{"formula": "L12 NiPt3", "sg": "Pm-3m", "case": "-2.4% biaxial strain in the (110) plane", "xc": "PBE", "remark": "doubtful", "out-of-plane strain normal to (110) [%]": 3.032}
{"formula": "tetragonal LaCuOSe (lanthanum copper oxyselenide)", "sg": "P4/nmm, no. 129", "case": "-1.5% biaxial strain in the (110) plane", "xc": "PBEsol", "out-of-plane strain normal to (110) [%]": 1.261}